{"formula": "layered hexagonal GaN doped with 16.7 cat% Gd, held flat", "case": "clamped to the wurtzite phase's (0001) plane at -3% biaxial strain, one quasi-random Ga40Gd8N48 cell", "xc": "HSE06 on r²SCAN+rVV10 geometries", "remark": "not checked against measurements; 4f levels left out", "valence-band maximum (VBM) position vs. that of the WZ film, with energies lined up at the anions [eV]": 0.20, "CBM relative to the wurtzite film's CBM (anion-aligned) [eV]": -0.65}
{"formula": "layered hexagonal (held flat) AlN with B on 4.17% of the cation sites", "case": "clamped to the wurtzite phase's (0001) plane at -2% biaxial strain, one quasi-random Al46B2N48 cell", "xc": "HSE06 on r²SCAN+rVV10 geometries", "remark": "not checked against measurements", "valence-band maximum (VBM) position vs. that of the WZ film, with energies lined up at the anions [eV]": 1.29, "CBM relative to the wurtzite film's CBM (anion-aligned) [eV]": 0.32}
{"formula": "layered hexagonal AlN alloyed with Ca and Si (8.33% and 8.33% of the cation sublattice, respectively), flat layers imposed", "case": "clamped to the wurtzite phase's (0001) plane at -2% biaxial strain, one quasi-random Al40Ca4Si4N48 cell", "xc": "HSE06 on r²SCAN+rVV10 geometries", "remark": "not checked against measurements", "valence-band maximum (VBM) position vs. that of the WZ film, with energies lined up at the anions [eV]": 0.67, "CBM relative to the wurtzite film's CBM (anion-aligned) [eV]": 0.41}
{"formula": "layered hexagonal GaN doped with 16.7 cat% Lu, held flat", "case": "clamped to the wurtzite phase's (0001) plane at -3% biaxial strain, one quasi-random Ga40Lu8N48 cell", "xc": "HSE06 on r²SCAN+rVV10 geometries", "remark": "not checked against measurements", "valence-band maximum (VBM) position vs. that of the WZ film, with energies lined up at the anions [eV]": 0.34, "CBM relative to the wurtzite film's CBM (anion-aligned) [eV]": -0.66}
{"formula": "layered hexagonal ZnO doped with 33.3 cat% Mg, held flat", "case": "clamped to the wurtzite phase's (0001) plane at -3% biaxial strain, one quasi-random Zn32Mg16O48 cell", "xc": "HSE06 on r²SCAN+rVV10 geometries", "remark": "not checked against measurements", "valence-band maximum (VBM) position vs. that of the WZ film, with energies lined up at the anions [eV]": -0.02, "CBM relative to the wurtzite film's CBM (anion-aligned) [eV]": -0.24}
{"formula": "layered hexagonal GaN doped with 8.33 cat% La, held flat", "case": "clamped to the wurtzite phase's (0001) plane at -3% biaxial strain, one quasi-random Ga44La4N48 cell", "xc": "HSE06 on r²SCAN+rVV10 geometries", "remark": "not checked against measurements", "valence-band maximum (VBM) position vs. that of the WZ film, with energies lined up at the anions [eV]": 0.12, "CBM relative to the wurtzite film's CBM (anion-aligned) [eV]": -0.61}
{"formula": "layered hexagonal AlN alloyed with Mg and Ti (8.33% and 8.33% of the cation sublattice, respectively), flat layers imposed", "case": "clamped to the wurtzite phase's (0001) plane at -3% biaxial strain, one quasi-random Al40Mg4Ti4N48 cell", "xc": "HSE06 on r²SCAN+rVV10 geometries", "remark": "not checked against measurements", "valence-band maximum (VBM) position vs. that of the WZ film, with energies lined up at the anions [eV]": 1.28, "CBM relative to the wurtzite film's CBM (anion-aligned) [eV]": 0.43}
{"formula": "layered hexagonal (held flat) Al0.67Sc0.33N with Ga on 16.7% of the cation sites", "case": "clamped to the wurtzite phase's (0001) plane at -1% biaxial strain, one quasi-random Al24Sc16Ga8N48 cell", "xc": "HSE06 on r²SCAN+rVV10 geometries", "remark": "not checked against measurements", "valence-band maximum (VBM) position vs. that of the WZ film, with energies lined up at the anions [eV]": 1.44, "CBM relative to the wurtzite film's CBM (anion-aligned) [eV]": -0.57}
{"formula": "layered hexagonal AlN doped with 50 cat% Sc, held flat", "case": "clamped to the wurtzite phase's (0001) plane at 0% biaxial strain, one quasi-random Al24Sc24N48 cell", "xc": "HSE06 on r²SCAN+rVV10 geometries", "remark": "not checked against measurements", "valence-band maximum (VBM) position vs. that of the WZ film, with energies lined up at the anions [eV]": 0.98, "CBM relative to the wurtzite film's CBM (anion-aligned) [eV]": -0.59}
{"formula": "layered hexagonal AlN doped with 8.33 cat% La, held flat", "case": "clamped to the wurtzite phase's (0001) plane at +2% biaxial strain, one quasi-random Al44La4N48 cell", "xc": "HSE06 on r²SCAN+rVV10 geometries", "remark": "not checked against measurements", "valence-band maximum (VBM) position vs. that of the WZ film, with energies lined up at the anions [eV]": 0.82, "CBM relative to the wurtzite film's CBM (anion-aligned) [eV]": 0.21}
{"formula": "layered hexagonal AlN doped with 16.7 cat% Lu, held flat", "case": "clamped to the wurtzite phase's (0001) plane at -1% biaxial strain, one quasi-random Al40Lu8N48 cell", "xc": "HSE06 on r²SCAN+rVV10 geometries", "remark": "not checked against measurements", "valence-band maximum (VBM) position vs. that of the WZ film, with energies lined up at the anions [eV]": 1.41, "CBM relative to the wurtzite film's CBM (anion-aligned) [eV]": -0.16}
{"formula": "layered hexagonal AlN doped with 16.7 cat% Gd, held flat", "case": "clamped to the wurtzite phase's (0001) plane at +2% biaxial strain, one quasi-random Al40Gd8N48 cell", "xc": "HSE06 on r²SCAN+rVV10 geometries", "remark": "not checked against measurements; 4f levels left out", "valence-band maximum (VBM) position vs. that of the WZ film, with energies lined up at the anions [eV]": 1.12, "CBM relative to the wurtzite film's CBM (anion-aligned) [eV]": -0.25}
{"formula": "layered hexagonal GaN doped with 16.7 cat% Y, held flat", "case": "clamped to the wurtzite phase's (0001) plane at -1% biaxial strain, one quasi-random Ga40Y8N48 cell", "xc": "HSE06 on r²SCAN+rVV10 geometries", "remark": "not checked against measurements", "valence-band maximum (VBM) position vs. that of the WZ film, with energies lined up at the anions [eV]": 0.28, "CBM relative to the wurtzite film's CBM (anion-aligned) [eV]": -0.02}
{"formula": "layered hexagonal AlN doped with 16.7 cat% B, held flat", "case": "clamped to the wurtzite phase's (0001) plane at -3% biaxial strain, one quasi-random Al40B8N48 cell", "xc": "HSE06 on r²SCAN+rVV10 geometries", "remark": "not checked against measurements", "valence-band maximum (VBM) position vs. that of the WZ film, with energies lined up at the anions [eV]": 0.37, "CBM relative to the wurtzite film's CBM (anion-aligned) [eV]": -0.85}
{"formula": "layered hexagonal (held flat) AlN with Zn on 8.33% of the cation sites and Si on 8.33% of the cation sites", "case": "clamped to the wurtzite phase's (0001) plane at -1% biaxial strain, one quasi-random Al40Zn4Si4N48 cell", "xc": "HSE06 on r²SCAN+rVV10 geometries", "remark": "not checked against measurements", "valence-band maximum (VBM) position vs. that of the WZ film, with energies lined up at the anions [eV]": 0.94, "CBM relative to the wurtzite film's CBM (anion-aligned) [eV]": 0.63}
{"formula": "layered hexagonal (held flat) GaN with Sc on 8.33% of the cation sites", "case": "clamped to the wurtzite phase's (0001) plane at -3% biaxial strain, one quasi-random Ga44Sc4N48 cell", "xc": "HSE06 on r²SCAN+rVV10 geometries", "remark": "not checked against measurements", "valence-band maximum (VBM) position vs. that of the WZ film, with energies lined up at the anions [eV]": -0.10, "CBM relative to the wurtzite film's CBM (anion-aligned) [eV]": -0.68}